Computed values

| formula | system | functional | remark | E<sub>th</sub> (thermochemical, 0 K) [eV] |
|---|---|---|---|---|
| gas-phase dissociative electron attachment e⁻ + MoCp2F → MoCpF + Cp⁻ | - | ωB97M-V//ωB97X-D3(BJ) | not checked against measurements | 1.63 |
| the gas-phase ion-pair formation e⁻ + V(NH2) → V⁺ + NH2⁻ + e⁻ | - | CCSD(T)//ωB97X-D3(BJ) | not checked against measurements | 9.50 |
| gas-phase dissociative electron attachment e⁻ + Ti(vinyl)(OMe)3 → Ti(vinyl)(OMe)2 + OCH3⁻ | - | r2SCAN-D4//ωB97X-D3(BJ) | not checked against measurements | 2.95 |
| formation of the CO⁺/MoH(CO)<sub>2</sub>⁻ ion pair in electron collisions with free MoH(CO)<sub>3</sub> molecules | - | ωB97M-V//ωB97X-D3(BJ) | not checked against measurements; unsure, as CCSD(T) disagrees; a ground state's spin is unsure | 14.06 |
| gas-phase dissociative electron attachment e⁻ + AlMe2(OCH2CF3) → AlMe2⁻ + OCH2CF3 | - | ωB97M-V//ωB97X-D3(BJ) | not checked against measurements | 4.33 |
| Cl atom elimination from VCl<sub>2</sub> upon gas-phase electron capture to leave the VCl⁻ anion | - | B2GP-PLYP-D3(BJ)//ωB97X-D3(BJ) | not checked against measurements | 3.65 |
| gas-phase DEA channel CuF(OH) + e⁻ → CuF + OH⁻ | - | B2GP-PLYP-D3(BJ)//ωB97X-D3(BJ) | not checked against measurements; the double hybrid and the other functionals disagree | 0.46 |
| the gas-phase dissociative ionization e⁻ + TiCl4(PH3) → TiCl4 + PH3⁺ + 2 e⁻ | - | PBE0-D3(BJ)//ωB97X-D3(BJ) | not checked against measurements | 9.96 |
| gas-phase ion-pair formation e⁻ + Ru(Me-amd)2(CO) → Ru(Me-amd)(CO)⁺ + Me-amd⁻ + e⁻ | Me-amd: N,N'-dimethylacetamidinato | PBE0-D3(BJ)//ωB97X-D3(BJ) | not checked against measurements | 8.37 |
| gas-phase dissociative ionization e⁻ + Zr(MeCp)2Me(OMe) → Zr(MeCp)Me(OMe) + MeCp⁺ + 2 e⁻ | - | r2SCAN-D4//ωB97X-D3(BJ) | not checked against measurements; a ground state's spin is unsure | 11.53 |
| H-atom loss on electron ionization of gaseous CHI<sub>3</sub> (products: CI<sub>3</sub>⁺ + H + 2 e⁻) | - | CCSD(T)//ωB97X-D3(BJ) | - | 11.31 |
| ion-pair production in the gas phase (e + ZrCl<sub>3</sub>(NH<sub>2</sub>) → ZrCl<sub>3</sub>⁺ + NH<sub>2</sub>⁻ + e) | - | CCSD(T)//ωB97X-D3(BJ) | not checked against measurements | 11.43 |
| ion-pair production in the gas phase (e + Y(SiH<sub>3</sub>)<sub>3</sub> → Y(SiH<sub>3</sub>)<sub>2</sub>⁺ + SiH<sub>3</sub>⁻ + e) | - | PBE0-D3(BJ)//ωB97X-D3(BJ) | not checked against measurements; a ground state's spin is unsure | 7.26 |
| gas-phase dissociative ionization e⁻ + CF3C≡CH → CF3⁺ + C2H + 2 e⁻ | parent molecule: 3,3,3-trifluoropropyne | CCSD(T)//ωB97X-D3(BJ) | - | 14.39 |
| reaction GeOI<sub>2</sub>(g) + e⁻ → GeI<sub>2</sub>(g) + O⁻(g) | - | r2SCAN-D4//ωB97X-D3(BJ) | not checked against measurements | 2.19 |
| the gas-phase dissociative electron attachment e⁻ + ZrH2F → ZrH2⁻ + F | - | r2SCAN-D4//ωB97X-D3(BJ) | not checked against measurements | 6.23 |
| the gas-phase dissociative ionization e⁻ + InMe(OiPr) → In(OiPr) + CH3⁺ + 2 e⁻ | - | r2SCAN-D4//ωB97X-D3(BJ) | not checked against measurements | 10.80 |
| O-atom loss on electron ionization of gaseous CrOF (products: CrF⁺ + O + 2 e⁻) | - | B2GP-PLYP-D3(BJ)//ωB97X-D3(BJ) | not checked against measurements; spin-contaminated | 12.78 |
| the gas-phase dissociative ionization e⁻ + Si(O)MeF → SiMeF + O⁺ + 2 e⁻ | - | ωB97M-V//ωB97X-D3(BJ) | not checked against measurements | 19.91 |
| dissociative (e,2e) reaction of gas-phase SnCl<sub>3</sub>(O<sub>2</sub>CH) leading to neutral SnCl<sub>3</sub> and structurally rearranged O<sub>2</sub>CH⁺ | - | B2GP-PLYP-D3(BJ)//ωB97X-D3(BJ) | not checked against measurements | 11.09 |
| gas-phase dissociative electron attachment e⁻ + ZnEt(SH) → ZnEt⁻ + SH | - | PBE0-D3(BJ)//ωB97X-D3(BJ) | not checked against measurements | 2.89 |
| gas-phase ion-pair formation e⁻ + MgH(OMe) → Mg(OMe)⁺ + H⁻ + e⁻ | - | r2SCAN-D4//ωB97X-D3(BJ) | not checked against measurements | 9.59 |
| the gas-phase dissociative electron attachment e⁻ + SiFBr3 → SiFBr2 + Br⁻ | - | CCSD(T)//ωB97X-D3(BJ) | not checked against measurements | 0.66 |
| the gas-phase ion-pair formation e⁻ + AsH2(OSiMe3) → AsH2⁻ + OSiMe3⁺ (rearranged) + e⁻ | - | r2SCAN-D4//ωB97X-D3(BJ) | not checked against measurements | 8.18 |